Calculated properties

HSE03 gives HgTlAs3O6 [#146] (remark: without LO-TO splitting) a highest zone-center phonon frequency of 840 cm-1.

SevenNet-l3i5 (machine-learned potential) gives YCo2SiSb [#107] (remark: without LO-TO splitting) a highest zone-center phonon frequency of 368 cm-1.

r2SCAN predicts that Sc2HfCu [#123] (remark: without LO-TO splitting) has a highest zone-center phonon frequency of 189 cm-1.

optB88-vdW gives PtS2Cl6 [#2] (remark: without LO-TO splitting) a highest zone-center phonon frequency of 454 cm-1.

PBEsol gives InAl3Sb4 [P3m1] (+3% biaxial strain in the (11-20) plane, other dimensions held) (remark: without LO-TO splitting) a highest zone-center phonon frequency of 297 cm-1.

PBEsol gives SrGa2Te4 [#66] (remark: without LO-TO splitting) a highest zone-center phonon frequency of 232 cm-1.

PBEsol gives Ge7Si3 [R3m] (remark: without LO-TO splitting) a highest zone-center phonon frequency of 464 cm-1.

HISS gives Ag8Al [#139] (remark: without LO-TO splitting) a highest zone-center phonon frequency of 186 cm-1.